r²SCAN+rVV10 run on Cs4Ge(P2S6)2 (C2/c) finished: shear modulus = 5.8 GPa, Young's modulus = 15.2 GPa, Poisson ratio = 0.30, density = 3.01 g/cm³, hydrostatic bulk modulus = 12.6 GPa, universal anisotropy index = 1.4; vs observed: Cs4Ge(P2S6)2 (monoclinic): density 2.969 g/cm³ (calculated from X-ray cell)
r²SCAN+U run on orthorhombic AlWO4 (aluminum tungsten oxide) (#65) finished: shear modulus = 130 GPa, Young's modulus = 331 GPa, Poisson ratio = 0.28, density = 7.56 g/cm³, hydrostatic bulk modulus = 248 GPa, universal anisotropy index = 1.4; vs observed: AlWO4 (C2/m): density 7.69 g/cm³ (single crystal)
r2SCAN meta-GGA run on orthorhombic Cu2InF6 (copper indium fluoride) (#58) finished: shear modulus = 16.7 GPa, Young's modulus = 43.6 GPa, Poisson ratio = 0.31, density = 4.80 g/cm³, hydrostatic bulk modulus = 29.2 GPa, universal anisotropy index = 1.8
r²SCAN+rVV10 run on triclinic C19H24N4O2 (#1) finished: shear modulus = 5.6 GPa, Young's modulus = 14.8 GPa, Poisson ratio = 0.32, density = 1.35 g/cm³, hydrostatic bulk modulus = 13.0 GPa, universal anisotropy index = 4.9
r2SCAN meta-GGA run on monoclinic ZrPdSi3 (zirconium palladium silicide) (#10) finished: shear modulus = 69.4 GPa, Young's modulus = 179 GPa, Poisson ratio = 0.29, density = 5.67 g/cm³, hydrostatic bulk modulus = 142 GPa, universal anisotropy index = 0.32
r²SCAN+U run on monoclinic Bi2NiHfO6 (bismuth nickel hafnium oxide) (#14) finished: shear modulus = 66.5 GPa, Young's modulus = 175 GPa, Poisson ratio = 0.32, density = 9.74 g/cm³, hydrostatic bulk modulus = 159 GPa, universal anisotropy index = 0.12
r2SCAN meta-GGA run on CeCoGa (C2/m) finished: shear modulus = 48.0 GPa, Young's modulus = 122 GPa, Poisson ratio = 0.28, density = 8.20 g/cm³, hydrostatic bulk modulus = 88.9 GPa, universal anisotropy index = 1.6
r²SCAN+U run on Ba3CoO5 (I4/mcm) finished: shear modulus = 38.3 GPa, Young's modulus = 98.6 GPa, Poisson ratio = 0.29, density = 5.92 g/cm³, hydrostatic bulk modulus = 77.0 GPa, universal anisotropy index = 0.34
r²SCAN+U run on rhombohedral SrMnF6 (strontium manganese fluoride) (#166) finished: shear modulus = 28.3 GPa, Young's modulus = 74.5 GPa, Poisson ratio = 0.32, density = 4.30 g/cm³, hydrostatic bulk modulus = 67.7 GPa, universal anisotropy index = 0.60; vs observed: density 4.43 g/cm³ (BaGeF6 type, powder, X-ray density)
r2SCAN meta-GGA run on monoclinic intermetallic La4Mg3Co2 (#10) finished: shear modulus = 16.5 GPa, Young's modulus = 42.9 GPa, Poisson ratio = 0.30, density = 5.02 g/cm³, hydrostatic bulk modulus = 35.6 GPa, universal anisotropy index = 1.4
r2SCAN meta-GGA run on Mg4Ir2SnGe (P-6m2) finished: shear modulus = 54.8 GPa, Young's modulus = 140 GPa, Poisson ratio = 0.28, density = 7.64 g/cm³, hydrostatic bulk modulus = 102 GPa, universal anisotropy index = 0.29
r2SCAN meta-GGA run on tetragonal intermetallic Ba4Pt2Au (#122) finished: shear modulus = 12.3 GPa, Young's modulus = 32.6 GPa, Poisson ratio = 0.33, density = 8.04 g/cm³, hydrostatic bulk modulus = 31.7 GPa, universal anisotropy index = 1.0
r2SCAN meta-GGA run on MgB2C2 (Pnnm) finished: shear modulus = 127 GPa, Young's modulus = 296 GPa, Poisson ratio = 0.16, density = 2.53 g/cm³, hydrostatic bulk modulus = 123 GPa, universal anisotropy index = 3.3
r2SCAN meta-GGA run on orthorhombic intermetallic ScHf2Zr7 (#71) finished: shear modulus = 44.3 GPa, Young's modulus = 115 GPa, Poisson ratio = 0.29, density = 7.47 g/cm³, hydrostatic bulk modulus = 91.8 GPa, universal anisotropy index = 0.58
r²SCAN+rVV10 run on C2H2KN9 (P21/c) finished: shear modulus = 7.3 GPa, Young's modulus = 19.7 GPa, Poisson ratio = 0.35, density = 1.97 g/cm³, hydrostatic bulk modulus = 18.8 GPa, universal anisotropy index = 6.0
r2SCAN meta-GGA run on HfRhIrAl (I-4m2) finished: shear modulus = 100 GPa, Young's modulus = 261 GPa, Poisson ratio = 0.30, density = 13.5 g/cm³, hydrostatic bulk modulus = 221 GPa, universal anisotropy index = 0.41